Calculated properties

Crystal & Space group & Case & Theory & Remark & Result \\
\hline
non-crystalline In–Ga–Zn oxide with [In]:[Ga]:[Zn] = 1:1:4 & - & O atom (neighbours Zn at 2.00 Å (which has 4 O), Zn at 2.09 Å (4 O), In at 2.11 Å (5 O), In at 2.20 Å (6 O)), quenched sample no. 6, free of defects, convolved with a 1 eV broadening function, energies calibrated on the observed peak of ZnO & r²SCAN with half a core hole & not checked against measurements; a learned potential made the glass & O K-edge σ_abs at peak 1 of 4 0.93 Mb; peak absorption cross section at the oxygen K edge (2nd peak out of 4) 1.04 Mb; O K-edge XAS peak height (absolute cross section, 3rd of 4 peaks) 0.77 Mb; photoabsorption cross-section σ at O K-edge peak 4 of 4 0.83 Mb \\
ferroelectric LiNbO3 & R3c & Ba on Li's site & r2SCAN & this charge state isn't settled & dNN(Ba–O) at q = 0 2.37 angstrom; displacement of Ba from the lattice site in charge state 0 0.55 angstrom \\
amorphous Ga-Zn mixed oxide with a molar Ga-to-Zn ratio of 2:1 & - & O atom (neighbours Ga at 1.82 Å (which has 4 O), Ga at 1.84 Å (4 O), Zn at 2.05 Å (4 O)), quenched sample no. 4, free of defects, convolved with a 1 eV broadening function, energies calibrated on the observed peak of ZnO & r²SCAN with a full core hole & not checked against measurements; a learned potential made the glass & O K-edge σ_abs at peak 1 of 3 1.07 Mb; peak absorption cross section at the oxygen K edge (2nd peak out of 3) 0.95 Mb; O K-edge XAS peak height (absolute cross section, 3rd of 3 peaks) 0.37 Mb \\
amorphous Ga-Zn oxide (Ga:Zn = 1:2) & - & O atom (bonded to 2 Ga and 2 Zn; 3.91 Å from the defect) at an O vacancy holding one H (charge -1; as H on metal; the missing O was bonded to 1 Ga and 2 Zn; nearest metals Zn at 1.3 Å, Zn at 2.0 Å, Ga at 2.7 Å, Ga at 3.2 Å and Ga at 3.4 Å) & LAK on r²SCAN geometries & such values missed their lab check; a learned potential made the glass; metals trap two of the electrons, and in HSE06 such forms are almost never as stable as charge +1 & ¹⁷O C_Q -2.52 MHz \\
reaction C6H6* → cyclo[CCHCHCHCHCH]* + H* on Si/Ti-terminated Ti5Si3(0001) & - & - & harmonic transition-state theory on r²SCAN+rVV10//rev-vdW-DF2 & the same calculation in rev-vdW-DF2 missed its lab check on barriers; run without spin, with rev-vdW-DF2's change with spin added; the program warned about an electronic state & log10 k_fwd (s⁻¹) at 200 °C 3.2; log10 k_fwd (s⁻¹) at 300 °C 4.9; log10 k_fwd (s⁻¹) at 400 °C 6.1; log10 of the reverse rate constant in s⁻¹ at 300 °C, per site at unit coverages -2.9; log10 of the fraction of gas-phase collisions with the surface that lead to reaction at 300 °C 0.0 \\
parallel bilayer of CdCl2 on GaSe midway between AbbA BcA and AbbA CaB stacking & - & registry given bottom first, anions in caps, strained to a shared lattice constant a & LDA & not checked against measurements & E_rel vs. AbbA BcA stacking 11.88 meV per unit cell; interlayer gap Δz between the interfacial atomic planes 3.135 angstrom; ΔV (top vacuum − bottom vacuum) 53.3 mV \\
MoC & P-6m2 & Bi migration by the vacancy mechanism, on C's site, paired with a vacancy of C, rich limits set by the pure elements or spontaneous vacancies, ignoring other compounds & PBEsol on r²SCAN geometries & the same calculation in r2SCAN missed its lab check; diffusion in real samples may be far faster & activation energy of diffusion with equilibrium vacancies, Mo-rich 4.93 eV; activation energy of diffusion with equilibrium vacancies, C-rich 5.38 eV \\
fluorinated α-Al2O3(0001), with 15.3 bridging F per nm², then modified (O replaced by 2 F: 0.7 per nm²) & - & recoil ejection of AlF from the surface, outward normal kick, whole AlF moiety with shared ligands, anchored by 2 Al-O, 3 Al-F and 1 F-Al bonds, Al 3.50 Å below the highest atom, 1.37 nm² cell, 0 K & r²SCAN molecular dynamics & not checked against measurements & estimated residual outward kinetic energy of Al2F6 after escape, for a recoil energy of 14.5 eV 0.32 eV; estimated residual outward kinetic energy of Al2F6 after escape, for a recoil energy of 19.73 eV 1.78 eV; estimated residual outward kinetic energy of Al2F6 after escape, for a recoil energy of 20.82 eV 2.01 eV \\